DFT results

LaCoZn (P31m), neutral Ar interstitial, 27-atom cell, from the pure elements
functional: DFT-r2SCAN
E_form: 2.72 eV

Mg2LaZn2Sn2 (11-20) (R-3m), slab thickness = 4.7 Å
functional: r2SCAN+SOC
DOS within ~0.2 eV of E_F: 0.491 states/eV per atom

Y2MnSe4 (I4_1/amd)
functional: r2SCAN+rVV10
largest local spin magnetic moment μ_spin: 4.478 μB

Zr2TiGeO8 (I-4), point defect Ga_Ge, 1 in every 4 substituted
functional: r2SCAN+rVV10
substitution energy E_sub: 1.89 eV

BaRh3Ge2 (P6/mmm), point defect La_Ba, 1 in every 6 substituted
functional: TPSS
DOS within ~0.4 eV of E_F: 0.349 states/eV per atom

Si2C (P2/m)
functional: DFT-r2SCAN
theoretical band gap: 0.00 eV

GeBi2Te4 (R-3m), Re substituting for Bi, 1 in 8
functional: r2SCAN+rVV10
total spin moment per cell: 2 μB
largest local spin magnetic moment μ_spin: 1.347 μB

Sc3Ge2 (R-3)
functional: DFT-r2SCAN
lattice constant a: 8.046 angstrom
length of lattice vector c: 16.79 angstrom